a-In<sub>2</sub>O<sub>3</sub>, O atom (neighbours In at 2.07 Å (which has 4 O), In at 2.11 Å (5 O), In at 2.16 Å (6 O); 2.58 Å from the defect) at an O vacancy (charge 0; the missing O was bonded to 3 In; nearest metals In at 1.7 Å, In at 2.1 Å, In at 2.3 Å, In at 3.3 Å and In at 4.0 Å), 1 eV broadening, energy scale calibrated to ZnO's measured peak by LAK with a full core hole on r²SCAN geometries (remark: such values missed their lab check; a learned potential made the glass; the structure isn't a minimum in HSE06; it may ionize in a larger cell) → O K-edge XANES onset energy at σ = 0.25 Mb 530.85 eV, O K-edge XAS centroid (528–548 eV) 538.02 eV, photon energy of the 1st of 2 absorption maxima at the oxygen K edge 532.6 eV, photon energy of O K-edge absorption peak 2 of 2 537.8 eV
the aqueous cleavage of the Si-O bond of SiF3-OSiF3 (a cluster model of SiO2) by OH⁻, 3 further explicit waters, etchant at 1 mol/L, associative path by PBE0-D3(BJ)/SMD//B3LYP-D4 (remark: this method missed its lab check; no saddle was found, so a constrained structure stands in for it; in ωB97M-V/SMD it lies below a neighboring minimum, so is no barrier from that side) → activation free energy from the separated reactants to the first transition state (Si–O bond formation) at 25 °C 38.1 kJ/mol
single Mo adatom on Zr-substituted Co(0001) (Zr in 1/4 of the top layer) by transition-state theory on RPBE (remark: not checked against measurements; functionals disagree on its spin; the added element's arrangement is assumed; the prefactor is assumed, and may be tenfold off) → adatom-surface atom exchange rate per path at 25 °C 1.6e-11 s⁻¹, adatom-surface atom exchange rate per path at 100 °C 8.3e-07 s⁻¹, adatom-surface atom exchange rate per path at 250 °C 0.19 s⁻¹, adatom-surface atom exchange rate per path at 400 °C 180 s⁻¹
the reaction CH3CH2OH* → CH2CH2OH* + H* on Ru(0001) precovered with 1.3 PhEt per nm², 1.59 nm² cell, PhEt: ethylbenzene by harmonic transition-state theory on rev-vdW-DF2 (remark: this method missed its lab check on clean surfaces' barriers; any barrier to entering the layer is left out) → log₁₀ of the reaction probability per gas-surface collision at 300 °C, without blocking by the layer -4.5
amorphous 1:2:1 indium-gallium-zinc oxide, Ga atom (bonded to 4 O; to 5 O without the defect; 2.38 Å from the defect) at an O vacancy holding two H (charge +2; as one H on metal and a hydroxyl; the missing O was bonded to 1 In, 2 Ga and 1 Zn; nearest metals Zn at 1.8 Å, In at 2.0 Å, Ga at 2.4 Å, Ga at 2.8 Å and Ga at 3.2 Å) by r2SCAN (remark: such values missed their lab check; a learned potential made the glass; includes a lasting rearrangement of the glass) → NQCC C_Q for Ga-71 22.8 MHz, EFG asymmetry parameter η 0.55
interstitial H in amorphous In-Ga-Zn oxide (In:Ga:Zn = 3:2:1), 174-atom sample no. 1, Fermi level at the conduction band minimum, against ½H2 by r2SCAN (remark: a learned potential made the glass; not checked against measurements) → E<sub>form</sub> (q = +1, most stable site) -1.23 eV, defect formation energy at the lowest-energy site (q = -1, only the hydride counted for q = -1) 0.90 eV
Rh<sub>2</sub>Si (space group Pnma, no. 62), Si-on-Rh antisite, the 4c Rh site whose nearest neighbor is Si at 2.47 Å by PBEsol + defect scattering theory (remark: not checked against measurements) → isotropic average of the dilute-limit defect resistivity per at.% 54.4 μΩ cm per at.%
reaction Ir(EtCp)(CO)2* + O* → Ir(EtCp)(CO)* + CO2* on Ir(111) by rev-vdW-DF2 (remark: this method puts whole depositions too far uphill) → reaction energy at infinite separation of the adsorbed species 0.23 eV